harmonic transition-state theory on optB88-vdW//rev-vdW-DF2 gives the reaction Ni(iPr-dad)2* + O* → Ni(CH3CH(CH3)NCHCHNC(CH3)CH3)(iPr-dad)* + OH* on Ni(111) (iPr-dad: 1,4-diisopropyl-1,4-diazabutadiene) (remark: the same calculation in rev-vdW-DF2 missed its lab check on barriers; close to its periodic image, so may depend on the cell's size) a log10 kb (s⁻¹ per site, unit coverages) at 300 °C of -2.3.